Computed values

GGA-PBEsol run on B4N3P (Cm) finished: shortest interatomic distance = 1.574 Å
GGA-PBEsol run on monoclinic InGaO3 finished: shortest interatomic distance = 1.829 Å
GGA-PBE run on Pt2Ni3 (C2/m) finished: shortest interatomic distance = 2.568 Å
GGA-PBEsol run on Bi3SbSe2Te4 (Cm) finished: shortest interatomic distance = 2.857 Å
GGA-PBE run on Li2GaAlO4 (C2/m) finished: shortest interatomic distance = 1.942 Å
GGA-PBEsol run on HfTiO4 (C2/m) finished: shortest interatomic distance = 1.929 Å
GGA-PBEsol run on FeCo4 (C2/m) finished: shortest interatomic distance = 2.439 Å
GGA-PBE run on SnGeSTe (Cm) finished: shortest interatomic distance = 2.563 Å